DFT results

Task: estimate the r²SCAN result for Ti4RhAg [P4/mmm].
Answer: formation energy -0.4 eV per atom

Q: What does rVV10 give for KSnFBr2 [P21/m]?
A: The formation energy is -1.9 eV per atom.

Task: estimate the PET-OMAD-S (machine-learned potential) result for La2Y2Hf3 [Amm2].
Answer: formation energy 0.2 eV per atom

Task: estimate the rev-vdW-DF2 result for a sheet of Mo2SSeTe2 [C2/m] (1 layer).
Answer: formation energy -0.4 eV per atom

Q: What does GGA-PBEsol give for Zr2Ta3Ge4 [P21/c]?
A: The formation energy is -0.7 eV per atom.

Q: What does PET-MAD-S 1.6 (machine-learned potential) give for YTaN2 [Pnma]?
A: The formation energy is -1.7 eV per atom.

Q: What does PET-OMAD-S (machine-learned potential) give for Hf2MoWS4Te4 [Cm] (remark: doubtful: it includes the strain energy of another functional's geometry)?
A: The formation energy is -0.7 eV per atom.

Q: What does r2SCAN+SOC give for In3GaPSb3 [Cm] (remark: doubtful: it includes the strain energy of another functional's geometry)?
A: The formation energy is -0.3 eV per atom.

Experimentally, Ba2Si3O8 (P21/c) has a formation enthalpy of -1000.2 kcal/mol (298 K).
Q: What does GGA-PBEsol give for Ba2Si3O8 [P21/c]?
A: The formation energy is -3.0 eV per atom.

Q: What does GGA-PBEsol give for Y2Ag [P-62m]?
A: The formation energy is -0.2 eV per atom.

Task: estimate the HSE result for Ta10CuPd [P-1].
Answer: formation energy 0.0 eV per atom

Q: What does GGA-PBEsol give for Zn2Si2PAs3 [C2]?
A: The formation energy is -0.2 eV per atom.

Q: What does GGA-PBEsol give for Cd2ZnHg5S2Te6 [Cm]?
A: The formation energy is -0.3 eV per atom.

Task: estimate the AM05 result for Nb3Al2 [P4/mbm] (remark: doubtful: it includes the strain energy of another functional's geometry).
Answer: formation energy -0.3 eV per atom

Q: What does HSE give for Ba4PBiO [I4mm] (remark: doubtful: it includes the strain energy of another functional's geometry)?
A: The formation energy is -1.6 eV per atom.

Q: What does r²SCAN give for Au8ZnAl2 [P-1]?
A: The formation energy is -0.2 eV per atom.